First-principles data

We ran WC on villiaumite (NaF) (+1% biaxial strain in the (001) plane, other dimensions held) and found that its energy relative to the unstrained cell is 0.300 meV/atom and its mean in-plane stress, positive in tension is 1.142 GPa.

We ran r2SCAN on FeAs2 (Pnnm) (+3% uniaxial strain along [100], other dimensions held) and found that its energy relative to the unstrained cell is 13.46 meV/atom and its uniaxial stress, positive in tension is 9.412 GPa.

We ran CHGNet 0.3.0 (machine-learned potential) on Si2GeSn (P-4m2, #115) (-1% biaxial strain in the (001) plane) and found that its energy relative to the unstrained cell is 0.712 meV/atom and its mean in-plane stress, positive in tension is -0.499 GPa.

When Li2PdO2 (Immm) (-0.75% uniaxial strain along [010]) is calculated with MACE-MPA-0 (machine-learned potential), the energy relative to the unstrained cell is 0.220 meV/atom and the uniaxial stress, positive in tension is -0.868 GPa.

We ran EAM (force field) on C15 ZrMo2 (Fd-3m) (+2.4% biaxial strain in the (001) plane, other dimensions held) and found that its energy relative to the unstrained cell is 32.79 meV/atom and its mean in-plane stress, positive in tension is 11.54 GPa.

We ran EAM (force field) on Ta (Im-3m) (+1.5% biaxial strain in the (001) plane, other dimensions held) and found that its energy relative to the unstrained cell is 10.34 meV/atom and its mean in-plane stress, positive in tension is 5.923 GPa.

We ran Tersoff (force field) on SiGe (Pmma, #51) (-1.5% biaxial strain in the (001) plane) and found that its energy relative to the unstrained cell is 4.603 meV/atom and its mean in-plane stress, positive in tension is -2.339 GPa.

We ran PBE+SOC on zinc-blende GaSb (F-43m, #216) (-2% biaxial strain in the (001) plane) and found that its energy relative to the unstrained cell is 6.154 meV/atom and its mean in-plane stress, positive in tension is -1.637 GPa.

When wurtzite BN (+4.5% shear strain between [1-100] and [0001]) is calculated with GFN1-xTB (tight binding), the energy relative to the unstrained cell is 11.51 meV/atom and the shear stress is 13.85 GPa.

When CuAu-ordered Ga2PAs (P-4m2, #115) (+0.75% biaxial strain in the (001) plane) is calculated with r2SCAN, the energy relative to the unstrained cell is 1.025 meV/atom and the mean in-plane stress, positive in tension is 1.007 GPa.

When Cs2PbCl6 (Fm-3m, #225) (+2.4% biaxial strain in the (001) plane, other dimensions held) is calculated with PET-MAD-S 1.6+D3(BJ) (machine-learned potential), the energy relative to the unstrained cell is 2.850 meV/atom and the mean in-plane stress, positive in tension is 0.577 GPa.

When Zn2SSe (P3m1) (-1.5% biaxial strain in the (0001) plane) is calculated with Stillinger-Weber (force field), the energy relative to the unstrained cell is 4.284 meV/atom and the mean in-plane stress, positive in tension is -2.226 GPa.

We ran r2SCAN on cubic AlP (+3.6% shear strain between [110] and [001]) and found that its energy relative to the unstrained cell is 5.597 meV/atom and its shear stress is 2.437 GPa.

When HAlO2 (Pmn21) (+1.5% biaxial strain in the (001) plane) is calculated with PBE+D3(BJ), the energy relative to the unstrained cell is 3.973 meV/atom and the mean in-plane stress, positive in tension is 5.730 GPa.

When wurtzite SiC (-1.6% biaxial strain in the (11-20) plane) is calculated with r2SCAN+D4, the energy relative to the unstrained cell is 10.18 meV/atom and the mean in-plane stress, positive in tension is -9.805 GPa.

We ran PBEsol on cubic SrCl2 (+0.5% biaxial strain in the (110) plane) and found that its energy relative to the unstrained cell is 0.159 meV/atom and its mean in-plane stress, positive in tension is 0.275 GPa.

We ran PET-OMat-S (machine-learned potential) on InBN2 (P-4m2, #115) (-1% biaxial strain in the (001) plane) and found that its energy relative to the unstrained cell is 2.116 meV/atom and its mean in-plane stress, positive in tension is -3.365 GPa.

We ran PBEsol on diamond (C) (+2% biaxial strain in the (001) plane, other dimensions held) (remark: doubtful) and found that its energy relative to the unstrained cell is 16.00 meV/atom.

We ran EAM (force field) on B11 TiAg (+3% biaxial strain in the (001) plane) and found that its energy relative to the unstrained cell is 5.454 meV/atom and its mean in-plane stress, positive in tension is 1.444 GPa.

We ran PET-OMat-S (machine-learned potential) on B2 MgAu (Pm-3m) (-2.4% uniaxial strain along [001]) and found that its energy relative to the unstrained cell is 1.759 meV/atom and its uniaxial stress, positive in tension is -1.335 GPa.

We ran PET-OMat-S (machine-learned potential) on antifluorite K2S (+3% uniaxial strain along [111], other dimensions held) and found that its energy relative to the unstrained cell is 2.650 meV/atom and its uniaxial stress, positive in tension is 0.768 GPa.

We ran PBE on TiSiC2 (P-4m2, #115) (-3% biaxial strain in the (110) plane, other dimensions held) and found that its energy relative to the unstrained cell is 29.01 meV/atom and its mean in-plane stress, positive in tension is -13.95 GPa.

We ran bond-order (force field) on zinc-blende GaAs (F-43m) (+2.4% uniaxial strain along [110]) and found that its energy relative to the unstrained cell is 4.297 meV/atom and its uniaxial stress, positive in tension is 2.527 GPa.

We ran optB88-vdW on InBPSb (R3m, #160) (+1.5% biaxial strain in the (0001) plane) and found that its energy relative to the unstrained cell is 4.679 meV/atom and its mean in-plane stress, positive in tension is 2.132 GPa.